Computed values

crystal  symmetry  method  theoretical Eg^QP (G₀W₀) [eV]
GaVO4  P-1  G₀W₀@r2SCAN  3.36